WC predicts that orthorhombic LaTiO3 (Pnma) (-0.75% (001) biaxial strain) (remark: doubtful: the average over energy may be far from the value at the Fermi level itself, and can even change the other way) has an electronic density of states near the Fermi level (within about 0.4 eV) of 0.427 states/eV per atom.

DFT-r2SCAN gives Ta2Al3C4 (P63/mmc) (under 10 GPa pressure) an electronic density of states near the Fermi level (within about 0.4 eV) of 0.125 states/eV per atom.

DFT-PBE predicts that Ag2Co2AlGaO6 (Pmm2) (biaxially strained by +2.4% in the (001) plane, cell otherwise fixed) (remark: not the ground state) has an electronic density of states near the Fermi level (within about 0.4 eV) of 0.436 states/eV per atom, a spin polarization ratio near the Fermi energy of -89.79 %, a largest local spin magnetic moment μ_spin of 2.423 Bohr magnetons, an energy difference ΔE with respect to the unstrained lattice of 11.31 meV per atom and an average in-plane normal stress (+ tensile, − compressive) of 5.643 GPa.

DFT-PBEsol gives CoAgCuPd (P3m1) (+1.6% biaxial strain in the (0001) plane) an electronic density of states near the Fermi level (within about 0.4 eV) of 0.826 states/eV per atom, a spin polarization ratio near the Fermi energy of -59.36 %, a largest local spin magnetic moment μ_spin of 1.827 Bohr magnetons, an energy difference ΔE with respect to the unstrained lattice of 4.670 meV per atom and an average in-plane normal stress (+ tensile, − compressive) of 3.153 GPa.